Computed values

MgHg2Se3 (Imm2), (100) surface, 10.8 Å film / GGA-PBEsol / surface energy γ: 0.29 J/m2
(001) Sc4In2O surface (I4/mmm), film thickness 15.1 Å / GGA-PBEsol / surface energy γ: 0.79 J/m2
LiLaSn2 (Cmcm), (100) surface, 11.3 Å film / GGA-PBEsol / surface energy γ: 0.87 J/m2
(010) CsLiCdO2 surface (P-1), film thickness 16.9 Å / HSEsol (remark: doubtful: it includes the strain energy of another functional's geometry) / surface energy γ: 0.56 J/m2
Sn5Se6 (C2/m), (010) surface, 18.4 Å film / r²SCAN / surface energy γ: 0.39 J/m2
(110) Ca5Zn4Ga surface (P4/mmm), film thickness 10.2 Å / r2SCAN+SOC (remark: doubtful: it includes the strain energy of another functional's geometry) / surface energy γ: 0.73 J/m2
CoAg2Cu3 (P-3m1), (10-10) surface, 9.2 Å film / GGA-PBEsol / surface energy γ: 1.33 J/m2
(100) WRuNi2 surface (I-4m2), film thickness 5.5 Å / HSE (remark: doubtful: it includes the strain energy of another functional's geometry) / surface energy γ: 3.16 J/m2
(110) CrNi4 surface (I4/m), film thickness 3.9 Å / r²SCAN / surface energy γ: 2.87 J/m2
(010) TiTe surface (Pnma), film thickness 11.0 Å / GGA-PBEsol / surface energy γ: 1.07 J/m2
NdSF (P4/nmm), (001) surface, 6.8 Å film / GGA-PBEsol / surface energy γ: 0.60 J/m2
TiTaMo2 (P4mm), (110) surface, 11.1 Å film / HSE (remark: doubtful: it includes the strain energy of another functional's geometry) / surface energy γ: 2.63 J/m2
(11-20) LaYO2 surface (R-3m), film thickness 13.4 Å / GGA-PBEsol / surface energy γ: 0.87 J/m2
BaPb4Se5 (Immm), (010) surface, 12.4 Å film / HSE / surface energy γ: 0.16 J/m2
(110) Mo4Cr surface (I4/m), film thickness 4.9 Å / GGA-PBEsol / surface energy γ: 3.43 J/m2
(11-20) Hf2WTiC4 surface (R3m), film thickness 6.3 Å / LDA (remark: doubtful: it includes the strain energy of another functional's geometry) / surface energy γ: 3.71 J/m2
RuZn4 (I4/m), (110) surface, 8.8 Å film / HISS (remark: doubtful: it includes the strain energy of another functional's geometry) / surface energy γ: 1.04 J/m2
(10-11) Mn3Ga4 surface (R-3m), film thickness 3.5 Å / r2SCAN+rVV10 (remark: doubtful: it includes the strain energy of another functional's geometry) / surface energy γ: 1.36 J/m2
(110) BeCd2O3 surface (Cmc2_1), film thickness 5.0 Å / SG4 (remark: doubtful: it includes the strain energy of another functional's geometry) / surface energy γ: 1.16 J/m2
(110) HfPdAgAl surface (F-43m), film thickness 11.4 Å / GGA-PBEsol / surface energy γ: 1.59 J/m2
(100) TaRh2Ni surface (I4/mmm), film thickness 7.7 Å / LDA (remark: doubtful: it includes the strain energy of another functional's geometry) / surface energy γ: 2.87 J/m2
(11-20) La2FeSnO6 surface (R-3), film thickness 8.7 Å / PET-OMat-S (machine-learned potential) (remark: not the ground state) / surface energy γ: 0.93 J/m2
(100) Ca2Ag surface (I4/mmm), film thickness 3.7 Å / GGA-PBEsol / surface energy γ: 0.77 J/m2
(100) TiSiC2 surface (P-4m2), film thickness 14.3 Å / MACE-MPA-0 (machine-learned potential) / surface energy γ: 1.78 J/m2